Computed values

ordered Cd<sub>0.8</sub>Zn<sub>0.2</sub>S (R3m, rhombohedral)
functional: PET-MAD-S 1.6 (machine-learned potential)
Voigt–Reuss–Hill shear modulus: 16.86 GPa
VRH Young's modulus: 46.34 GPa
second-order elastic constant C<sub>11</sub>: 86.93 GPa
second-order elastic constant C<sub>12</sub>: 47.86 GPa
second-order elastic constant C<sub>13</sub>: 44.96 GPa
second-order elastic constant C<sub>33</sub>: 104.5 GPa

TiNbNi2Cd2 (P-3m1)
functional: r2SCAN
V/N: 15 Å^3/atom

ordered Cs<sub>0.5</sub>K<sub>2.5</sub>P (P3m1, trigonal)
functional: r2SCAN
V/N: 37 Å^3/atom

C<sub>4</sub>H<sub>12</sub>CuN<sub>2</sub>O<sub>6</sub> (C2/c, monoclinic)
functional: r2SCAN+D3(BJ)
largest atomic spin magnetic moment: 0.677 Bohr magnetons

CuAu-ordered In<sub>0.5</sub>Ga<sub>0.5</sub>P
functional: PBEsol
Debye temperature derived from elastic moduli: 350.5 K

Zr<sub>2</sub>La<sub>2</sub>O<sub>7</sub> (C2/m, monoclinic), -3% biaxial strain in the (001) plane
functional: r2SCAN
elastic strain energy: 16.83 meV atom⁻¹
mean in-plane normal stress in the tension-positive convention: -4.837 GPa

CoFe<sub>3</sub>Hf<sub>4</sub> (Pmmm, orthorhombic)
functional: PET-OMat-S (machine-learned potential)
bulk modulus: 161 GPa

ordered YPt<sub>5</sub>In<sub>1.5</sub>Ga<sub>0.5</sub> (Amm2, orthorhombic), on the lattice of Y2Pt10Al3Ga
functional: SCAN+rVV10
calculated band gap E<sub>g</sub>: 0.0 eV

Pd<sub>2</sub>CeCaAs<sub>2</sub> (Pmma, orthorhombic)
functional: PBEsol
calculated band gap E<sub>g</sub>: 0.0 eV

Sc2SnO (P63/mmc)
functional: LDA
density of states N(E) averaged over approximately E<sub>F</sub> ± 0.2 eV: 0.456 states/eV per atom

Mo<sub>3</sub>NbTa<sub>2</sub> (R-3m, rhombohedral)
functional: PBEsol
frequency of the lowest Γ-point optical mode (negative values denote imaginary frequencies): 118.6 cm-1

Fe<sub>5</sub>VTa<sub>4</sub> (P4/mmm, tetragonal)
functional: r2SCAN
remark: doubtful
magnetization M: 0.5 μB/atom

Al<sub>8</sub>Mo (I4/mmm, tetragonal)
functional: PBEsol
density of states N(E) averaged over approximately E<sub>F</sub> ± 0.2 eV: 0.501 states/eV per atom

NiTa2F12 (P-1)
functional: rVV10
Voigt–Reuss–Hill shear modulus: 16.35 GPa
VRH Young's modulus: 39.50 GPa
largest atomic spin magnetic moment: 1.719 Bohr magnetons
ν<sub>H</sub>: 0.208

Co<sub>5</sub>Y<sub>2</sub>P<sub>2</sub> (P4/mmm, tetragonal)
functional: HSE06
remark: doubtful: it relaxed to a cell whose proportions differ from the given one's by over 8%
calculated band gap E<sub>g</sub>: 0.0 eV

ordered Mg<sub>0.25</sub>Cd<sub>0.25</sub>Zn<sub>0.5</sub>Se (I-42m, tetragonal)
functional: r2SCAN
V/N: 25 Å^3/atom